Simulation summary

## α-cristobalite SiO2(101) with 4.9 Si-H per nm² and adsorbed O3, molecular adsorbate, areal density 0.61 nm⁻²
r2SCAN+rVV10 results
remark: at best metastable, as a reacted form is lower in r2SCAN+rVV10
shortest nonbonded O···O distance between adsorbate and surface: 2.87 angstrom
largest Δd(O-O) on adsorption: 0.003 angstrom